Calculated properties

| crystal | functional | result |
|---|---|---|
| gas-phase addition Mo((CH3)3CN)2Cl2 + HCl → Mo((CH3)3CNH)((CH3)3CN)Cl3 | ωB97X-D3(BJ) | Hirshfeld atomic charge on molybdenum in reactant 1 0.70 e; r(H-Cl) for the reacting bond of reactant 2 1.28 angstrom; MBO(H–Cl) for the reacting bond in the second reactant 0.99 |
| vapor-phase oxidative addition (OA) step Mo(C6H6)(CO)2 + CH3OH → MoH(C6H6)(CH3O)(CO)2 | ωB97X-D3(BJ) | Hirshfeld atomic charge on molybdenum in reactant 1 0.32 e; r(O-H) for the reacting bond of reactant 2 0.96 angstrom; MBO(O–H) for the reacting bond in the second reactant 0.98; O Hirshfeld charge (reactant 2) -0.26 e |